First-principles data

compound	case	method	remark	Ga-Ge distance at the transition state (a bond that the reaction forms) [Å]	Cl-Ge distance at the transition state (a bond that the reaction forms) [Å]	Ga-Cl distance at the transition state (a bond that the reaction breaks) [Å]	lower bound on the transition state's imaginary frequency [cm-1]
otherwise chlorine-terminated Ge(001) 2x1 surface	reaction GaCl3(g) → GaCl2* + Cl* (dissociative adsorption) at the two atoms of one dimer (bare Ge and bare Ge), lateral cell area of 2.56 nm²	r2SCAN+rVV10	the saddle covers only a later part of the step	2.44	2.20	3.07	37